DFT results

ThCu3Al2 (Cmmm) | DFT-r2SCAN | PDOS(EF) of thorium 6d orbitals per eV per atom of Th: 0.60 | PDOS(EF) of thorium 5f orbitals per eV per atom of Th: 0.23 | PDOS(EF) of copper 3d orbitals per eV per atom of Cu: 0.074 | PDOS(EF) of aluminum 3p orbitals per eV per atom of Al: 0.31
SnCoSc3 (P63/mmc) | DFT-r2SCAN | PDOS(EF) of scandium 3d orbitals per eV per atom of Sc: 0.29 | PDOS(EF) of cobalt 3d orbitals per eV per atom of Co: 0.11 | PDOS(EF) of tin 5s orbitals per eV per atom of Sn: 0.007 | PDOS(EF) of tin 5p orbitals per eV per atom of Sn: 0.16
ZnAgZr (P63/mmc) | DFT-r2SCAN | PDOS(EF) of zirconium 4d orbitals per eV per atom of Zr: 0.84 | PDOS(EF) of silver 4d orbitals per eV per atom of Ag: 0.056 | PDOS(EF) of zinc 3d orbitals per eV per atom of Zn: 0.010
PdGeSb (P21/c) | DFT-r2SCAN | PDOS(EF) of palladium 4d orbitals per eV per atom of Pd: 0.054 | PDOS(EF) of germanium 4s orbitals per eV per atom of Ge: 0.026 | PDOS(EF) of germanium 4p orbitals per eV per atom of Ge: 0.10 | PDOS(EF) of antimony 5s orbitals per eV per atom of Sb: 0.015 | PDOS(EF) of antimony 5p orbitals per eV per atom of Sb: 0.16
Pd3Ca2GeSi4 (P-4m2) | DFT-r2SCAN | PDOS(EF) of calcium 3d orbitals per eV per atom of Ca: 0.25 | PDOS(EF) of palladium 4d orbitals per eV per atom of Pd: 0.17 | PDOS(EF) of germanium 4s orbitals per eV per atom of Ge: 0.083 | PDOS(EF) of germanium 4p orbitals per eV per atom of Ge: 0.13 | PDOS(EF) of silicon 3p orbitals per eV per atom of Si: 0.33
Hf2GeSi (Amm2) | DFT-r2SCAN | PDOS(EF) of hafnium 5d orbitals per eV per atom of Hf: 0.33 | PDOS(EF) of germanium 4s orbitals per eV per atom of Ge: 0.010 | PDOS(EF) of germanium 4p orbitals per eV per atom of Ge: 0.060 | PDOS(EF) of silicon 3p orbitals per eV per atom of Si: 0.078
Zr4NiPt (I422) | DFT-r2SCAN | PDOS(EF) of zirconium 4d orbitals per eV per atom of Zr: 1.09 | PDOS(EF) of nickel 3d orbitals per eV per atom of Ni: 0.40 | PDOS(EF) of platinum 5d orbitals per eV per atom of Pt: 0.18
Cu6Zr2Y (P6/mmm) | DFT-r2SCAN | PDOS(EF) of yttrium 4d orbitals per eV per atom of Y: 1.04 | PDOS(EF) of zirconium 4d orbitals per eV per atom of Zr: 1.41 | PDOS(EF) of copper 3d orbitals per eV per atom of Cu: 0.10
GaZn3Pt4Ca2 (P-4m2) | DFT-r2SCAN | PDOS(EF) of calcium 3d orbitals per eV per atom of Ca: 0.26 | PDOS(EF) of platinum 5d orbitals per eV per atom of Pt: 0.17 | PDOS(EF) of zinc 3d orbitals per eV per atom of Zn: 0.009 | PDOS(EF) of gallium 4s orbitals per eV per atom of Ga: 0.070 | PDOS(EF) of gallium 4p orbitals per eV per atom of Ga: 0.57
ZnV5 (C2/m) | DFT-r2SCAN | PDOS(EF) of vanadium 3d orbitals per eV per atom of V: 0.89 | PDOS(EF) of zinc 3d orbitals per eV per atom of Zn: 0.026
Y5GeS5 (C2/m) | DFT-r2SCAN | PDOS(EF) of yttrium 4d orbitals per eV per atom of Y: 0.34 | PDOS(EF) of germanium 4s orbitals per eV per atom of Ge: 0.001 | PDOS(EF) of germanium 4p orbitals per eV per atom of Ge: 0.088 | PDOS(EF) of sulfur 3p orbitals per eV per atom of S: 0.033
VRh2Pt8 (C2/m) | DFT-r2SCAN | PDOS(EF) of vanadium 3d orbitals per eV per atom of V: 1.23 | PDOS(EF) of rhodium 4d orbitals per eV per atom of Rh: 1.55 | PDOS(EF) of platinum 5d orbitals per eV per atom of Pt: 0.91